According to rev-vdW-DF2, adsorbed CH₃CH on Al-terminated NiAl(100) has a shortest bond from adsorbate C to surface Al of 2.03 Å, a longest C-H bond length within the adsorbate of 1.11 Å and a C-C bond length within the adsorbate of 1.52 Å.